DFT results

Within rev-vdW-DF2, the band of the bend of OH bonded to Si (the lower in wavenumber of 2 such; one mode per cell) at the reacting site after the step O-H* + SiH3(NiPr2) → O-SiH3* + HNiPr2 on Q³ α-cristobalite SiO₂(101) surface (4.9 SiOH nm⁻²) (slab model with a cell area of 1.6 nm²) (remark: not checked against measurements; the product may have lower forms; less sure, as it couples to atoms that were held) is found to have an IR band intensity per simulation cell (electric field along the surface normal) of 19 km/mol.

An O atom (bonded to 1 Ga and 2 Zn; to 1 In, 1 Ga and 2 Zn without the defect; 2.70 Å from the defect) at interstitial H (charge -1; as a hydroxyl; nearest metals Ga at 2.5 Å, Ga at 2.6 Å, Zn at 2.6 Å, Ga at 2.8 Å and Zn at 2.9 Å) in amorphous InGaZnO₄ quenched at 270 K/ps was studied in HSE06 on r2SCAN geometries (remark: such values missed their lab check; a learned potential made the glass; it may ionize in a larger cell; metals trap two of the electrons, and in HSE06 such forms are almost never as stable as charge +1), where its ¹⁷O quadrupolar coupling constant C_Q equals -3.50 MHz.

Within B3LYP-D4/C-PCM, the first transition state in the aqueous cleavage of the Si-O bond of Si(OH)3-OH by NH3 (3 further explicit waters, etchant at 1 mol/L, associative path; at this point: Si-N forms) is found to have a distance between the central Si and the leaving O of 1.679 Å, an imag. freq. (abs. value) of 140 cm^-1, a length of the forming Si–N bond of 2.493 Å and a ∠(forming bond, bond to LG) of 175 °.

Within B2GP-PLYP-D3(BJ)//ωB97X-D3(BJ), the gas-phase dissociative ionization e⁻ + Hf(NEtMe)3 → Hf(NEtMe)2 + NEtMe⁺ (rearranged) + 2 e⁻ (remark: not checked against measurements) is found to have a thermochemical threshold at 0 K of 9.05 eV.

Within DFT-r2SCAN, a Ga atom (neighbours O at 1.84, 1.90, 1.91 and 2.00 Å; nearest metal Ga at 2.88 Å; 2.26 Å from the defect) at an O vacancy (charge +2; the missing O was bonded to 3 Ga; nearest metals Ga at 2.3 Å, Ga at 2.4 Å, Ga at 2.7 Å, Ga at 3.0 Å and Ga at 3.3 Å) in amorphous Ga2O3 (remark: not checked against measurements; a learned potential made the glass; without the cell's charged background, about 0.2 eV higher per unit of positive charge; with the core hole its sign may differ) is found to have a ΔE_B(Ga 1s, initial state) with respect to the pristine-film Ga average of 1.20 eV and a change in the atom's initial-state Ga 1s binding energy on introducing the defect of 1.01 eV.

Within rev-vdW-DF2, the Sc-terminated ScSi(010) slab with Br substituted at one Sc site 4.8 Å below the surface (axes c < a < b, Br relaxes off the site) (remark: this method missed its lab check on pure metals; run without spin, though it may be magnetic; metastable, as a structure with a displaced host atom lies lower) is found to have an E_sub (Br from HBr(g) − ½H₂(g), Sc to Sc(s)) of 3.53 eV.

Within DFT-HSE06, Nb₅N₆ [P6₃/mcm] (structure optimized with r2SCAN) is found to have a v_F (Fermi-surface average) of 3.44 ×10⁵ m/s.

polar orthorhombic (Pca21) ZrO2 with Gd on 6.25% of the cation sites, Si on 3.12% of the cation sites and compensating vacancies on 1.56% of the O sites (stress-free, one quasi-random Zr29Gd2SiO63 cell, uniform polarization reversal through the tetragonal structure) was studied in r2SCAN+rVV10 (remark: this method missed its lab check; real films switch at far lower fields), where its intrinsic E_c from the steepest slope of the path (forward) equals 9.6 MV/cm and its intrinsic E_c from the steepest slope of the path (backward) equals 6.1 MV/cm.

the reaction Ir(MeCp)(cod)(g) + 37/2 H2(g) → Ir(s) + 14 CH4(g) (cod: 1,5-cyclooctadiene) was studied in ωB97M(2) with measured sublimation enthalpies (remark: the same calculation in ωB97M-V missed its lab check), where its ΔH_298K for the reaction equals -12.47 eV.

zinc blende Al0.83Sc0.17N with Ga on 50% of the cation sites (stress-free, one quasi-random Ga24Al16Sc8N48 cell) was studied in DFT (LDA) (remark: the same calculation in HSE06 missed its lab check), where its theoretical VBM–CBM gap (counting any defect levels) equals 3.05 eV.

the gas-phase reaction SiH3(StBu) → SiH2 + tBuSH was studied in transition-state theory on ωB97M(2)//PBE0-D3(BJ) (remark: not checked against measurements; the saddle lies below the separated products), where its common logarithm of the unimolecular rate coefficient in the high-pressure limit (s⁻¹), 200 °C equals -15.7, its common logarithm of the unimolecular rate coefficient in the high-pressure limit (s⁻¹), 300 °C equals -10.6 and its common logarithm of the unimolecular rate coefficient in the high-pressure limit (s⁻¹), 400 °C equals -7.0.

the aqueous equilibrium [Ga(C2H4NO2)(H2O)4]²⁺ ⇌ [Ga(C2H4NO2)(OH)(H2O)3]⁺ + H⁺ (ligand, in any protonation state: glycinate) was studied in ωB97M-V/SMD//B3LYP-D4 with no outer waters and a literature proton hydration energy (remark: this method missed its lab check; the method's mean absolute error on like measurements is 4.1 log units), where its negative base-10 logarithm of the acid dissociation constant at 25 °C equals -3.0 and its standard Gibbs energy of reaction (Δ_rG°) at 25 °C equals -17.2 kJ/mol.

the Fd-3m silicon host with tellurium impurities at 3.12% occupancy of the Si site (1.5×10²¹ cm⁻³) (neutral dopants in a periodic supercell, undoped r2SCAN lattice parameters, without SOC) was studied in TASK on r2SCAN geometries (remark: the same calculation in HSE06 missed its lab check), where its E_F − E_V equals 1.381 eV.

an antiparallel-stacked SnSe₂ bilayer in the AbC AcB configuration (compressive normal stress of 2 GPa across the layers, letters run bottom to top, capital letters denote anions) was studied in rev-vdW-DF2 with spin-orbit coupling (remark: not checked against measurements), where its theoretical VBM–CBM gap equals 0.50 eV.

A Zn atom (neighbours O at 1.89, 1.92 and 2.09 Å; nearest metal Ga at 2.92 Å; 2.3 Å from the defect) at an O vacancy (charge +1; the missing O was bonded to 2 In and 2 Zn; nearest metals In at 1.9 Å, In at 2.3 Å, Zn at 2.3 Å, Zn at 2.4 Å and Zn at 3.4 Å) in a-In–Ga–Zn–O with cation ratio In:Ga:Zn = 1:3:2 was studied in HSE06 on r2SCAN geometries (remark: a learned potential made the glass; this form is never the stable one in HSE06), where its integrated s spin density within the atom's PAW sphere equals 0.016 electrons, its l = 1 projected spin population in the atom's PAW augmentation sphere equals 0.015 electrons and its d spin density integrated over the atom's PAW sphere equals 0.006 electrons.

Cobalt on the indium site (Co_In) in ZB InP (300 K, defect conc. 1E20/cm3, q = -1, 3 unpaired e⁻, relaxation-time approx., excl. free-carrier scattering) was studied in HSE06 (partly with r2SCAN force constants) + T-matrix and Boltzmann transport (remark: the same calculation in r2SCAN missed its lab check on dopants that give free carriers; the defect's scattering is probably a little low; leaves out scattering by the defect's spin or reorientation), where its frequency below which phonons carry 50% of the heat equals 1.4 THz and its MFP at the 50% point of the phonon thermal conductivity accumulation function equals 670 nm.